Computed values

| Formula | Symmetry | Case | Functional | Remark | Formation energy with the Fermi level at midgap [eV] |
|---|---|---|---|---|---|
| GeMgSr | Pnma | point defect Mg_Sr, in the growth that favours it most | r2SCAN with HSE06 band edges | - | 0.58 |
| Li2PtH6 (lithium hexahydridoplatinate(IV)) | Fm-3m | point defect Mg_Li, in equilibrium with the phases into which the crystal would decompose | r2SCAN with HSE06 band edges | - | -0.76 |
| Ca2O4Pd | Pbam | point defect O_i, in equilibrium with the phases into which the crystal would decompose | r2SCAN with HSE06 band edges | further charges may be stable | 1.19 |
| Mg2C | Fm-3m | B on C's site, in the growth that favours it most | r2SCAN with HSE06 band edges | - | 1.82 |
| CdP2 | Pna21 | N on P's site, site 4a at 0.01 0.73 0.15, in the growth that favours it most | r2SCAN with HSE06 band edges | - | 1.82 |
| BaN10Si7 | Pc | point defect S_N, site 2a at 0.22 0.16 0.34, in the growth that favours it most | r2SCAN with HSE06 band edges | further charges may be stable | 2.42 |
| delafossite silver aluminate | R-3m | point defect Vac_Al, in equilibrium with the phases into which the crystal would decompose | r2SCAN with HSE06 band edges | further charges may be stable | 4.33 |
| AlLa3MgS7 | P63 | point defect H_i, in the growth that favours it most | r2SCAN with HSE06 band edges | further charges may be stable | 1.53 |
| NbS3 | P21/c | Se on S's site, site 4e at 0.38 0.16 0.59, in the growth that favours it most | r2SCAN+rVV10 with HSE06 band edges | - | 0.19 |
| 3R delafossite CuO2Y | - | point defect C_O, in the growth that favours it most | r2SCAN with HSE06 band edges | - | 8.50 |
| Ca2SiSe4 | Pnma | interstitial Se, in the growth that favours it most | r2SCAN+rVV10 with HSE06 band edges | - | 0.91 |
| 8H-silicon carbide | P63mc | point defect Li_i, in the growth that favours it most | r2SCAN with HSE06 band edges | - | 1.14 |
| chalcopyrite MgP2Sn | - | point defect Sn_P, in the growth that favours it most | r2SCAN with HSE06 band edges | - | 1.77 |
| Ba3N8O6P6 | P-3 | point defect O_N, site 6g at 0.02 0.33 0.4, in equilibrium with the phases into which the crystal would decompose | r2SCAN with HSE06 band edges | - | 1.56 |
| Fe2MoP12 | Pbcn | point defect Vac_P, site 8d at 0.17 0.02 0.8, in the growth that favours it most | r2SCAN with HSE06 band edges | further charges may be stable | 2.78 |
| Hg2Ge2AsP3 | C2 | La on Hg's site, in the growth that favours it most | r2SCAN with HSE06 band edges | - | 1.95 |